1. MnFeB (space group C2/m, No. 12): the RPA on formation and cohesion (on r2SCAN's orbitals) cohesive energy E_coh from ACFDT-RPA 4.32 eV/atom
2. ordered GaAs0.75P0.25 (space group P-43m, No. 215): the RPA on formation and cohesion (on r2SCAN's orbitals) cohesive energy E_coh from ACFDT-RPA 3.29 eV/atom